DFT results

When GeC₂As₄ (space group Pn3̄m) is calculated with r2SCAN, the formation energy from the elements is 1.6 eV per atom. When CAl₄Br₆O (space group R3m) is calculated with HSE06+D3(BJ), the formation energy from the elements is -0.8 eV per atom. When Ag₄Zn₅Al intermetallic (space group P4/mmm) is calculated with MS-B86bl (remark: doubtful: it includes the strain energy of another functional's geometry), the formation energy from the elements is 0.0 eV per atom. We ran HSE06+D3(BJ) on C₁₀H₆B₂F₄N₄ (space group C2/m) (at p = 4 GPa) and found that its theoretical lowest direct band-gap energy E_dir is 4.909 eV. We ran PBEsol on Nb3VRh4 (space group I4/mmm) and found that its formation energy from the elements is -0.4 eV per atom. When Mg₂SiGeP₂As₂ (space group P1) (P1 ordering, 58% unlike pairs) is calculated with r2SCAN, the orientationally averaged effective hole mass (harmonic average) is 0.315 m_0 and the E − E(C2 order, 67% unlike pairs) is -0.373 meV atom⁻¹. When the bismuth chloride BiCl₃ (space group Pmmn) is calculated with DSH, the theoretical lowest direct band-gap energy E_dir is 5.450 eV and the median photon energy hν for optical transitions is 7.767 eV. We ran BLYP on NiSrBaSbO₆ (space group F4̄3m) (remark: doubtful: the average over energy may be far from the value at the Fermi level itself, and can even change the other way) and found that its D(E) averaged from about 0.2 eV below to about 0.2 eV above E_F is 0.179 states/eV per atom. When Ni₇SiAs₂ (space group I4/mmm) is calculated with r2SCAN, the cell volume per atom is 12 Å^3/atom. When SrGeCl₆ (space group Fm3̄m) is calculated with PBEsol, the effective mass of electrons is 0.46 m_0. When the nickel tin silicide Ni₁₂SnSi₃ (space group P4/mmm) is calculated with LDA, the D(E) averaged from about 0.4 eV below to about 0.4 eV above E_F is 0.657 states/eV per atom. When C₂₄H₁₅F₆O₈SbS₈ (space group P1̄) is calculated with HSE06+D3, the cell volume per atom is 12 Å^3/atom. When C₆H₆BFO₂ (space group P2₁/c) (biaxial ε_∥ = -1%, (010) plane) is calculated with HSE06+D3, the longest F bond length in the first coordination shell is 1.356 Å and the (010) out-of-plane strain is 0.383 %. We ran PBEsol on the gold cobalt oxide AuCoO₂ (space group P6₃/mmc) (uniaxially strained by -2.25% along [0001], zero transverse strain) and found that its total energy per atom referenced to zero strain is 7.472 meV atom⁻¹ and its applied uniaxial stress (σ > 0 for tension) is -10.29 GPa. We ran PET-OMat-S (machine-learned potential) on CuRuTa₂ intermetallic (space group P4/mmm) and found that its C44 is 72.20 GPa and its Poisson's ratio from the Hill-averaged bulk and shear moduli is 0.428. We ran AM05 on Au2Bi3 (space group P63/mmc) and found that its D(E) averaged from about 0.2 eV below to about 0.2 eV above E_F is 0.449 states/eV per atom.